DFT results

| crystal | space group | case | method | computed energy gap [eV] | measured |
|---|---|---|---|---|---|
| beta-Sn3N4 | - | - | DFT-PBEsol | 0.00 | Sn3N4 (γ, spinel, Fd-3m): band gap 1.55 eV |
| Mg2Zn2SiGeO8 | Cm | - | DFT-PBE | 2.61 | - |
| Ga3PAsSb | P3m1 | (11-20) surface plane, d_slab = 4.1 Å | DFT-PBEsol | 1.44 | - |
| LiAg3Cl4 | C2/m | - | HSE06@PBE | 2.95 | - |